Computed values

When a neutral Zr-on-Si antisite (site 3 of 3) in ZrSi5C6 (space group R3) (24-atom cell) is calculated with PBE, the mean outward shift of the defect site's first shell of neighbours is 0.249 Å and the largest shift of a host atom is 0.326 Å.
We ran PET-OMat-S (machine-learned potential) on the (100) facet of SrBiO₂Cl (space group #63) (5.7 Å film) and found that its surface energy is 0.69 J/m2.